Simulation summary

Crystal & Symmetry & System & Theory & Remark & Electron-phonon coupling constant λ & Electron mean free path at 300 K [nm] & experiment \\
\hline
Ta$_{3}$CN$_{2}$ & Ima2, #46 & - & DFT-PBEsol & - & 0.298 & 9.436 & - \\
NbPd$_{2}$ & Cmcm, #63 & - & DFT-PBEsol & - & 0.454 & 4.328 & - \\
W & - & +0.75% uniaxial strain along [110] & DFT-PBEsol & - & 0.300 & 17.12 & unstrained W (Im-3m): electron–phonon coupling constant 0.28 (bulk value) \\
Ta2Mo2CN3 & Pm & - & DFT-r2SCAN & - & 0.294 & 8.815 & - \\
CrB-type YGe & Cmcm, #63 & - & DFT-r2SCAN & - & 0.323 & 7.398 & - \\
In3NAsSb & P3m1 & +0.5% uniaxial strain along [1-100] & DFT-r2SCAN & doubtful & 0.332 & 6.981 & - \\
Ti$_{3}$TaAl$_{4}$ & C2, #5 & - & DFT-r2SCAN & - & 0.647 & 2.151 & - \\
Ta$_{2}$GeSi$_{3}$ & Cm, #8 & - & DFT-r2SCAN & - & 0.294 & 13.44 & - \\
Li$_{3}$Ag & Cmmm, #65 & - & DFT-PBEsol & - & 0.402 & 9.499 & - \\
Nb$_{6}$MoRh & Cmmm, #65 & - & DFT-r2SCAN & - & 0.316 & 9.826 & - \\
AgAl$_{4}$ & C2/m, #12 & - & DFT-PBEsol & - & 0.450 & 13.38 & - \\
Ti3Al & Pmmn & - & DFT-r2SCAN & - & 0.457 & 2.640 & - \\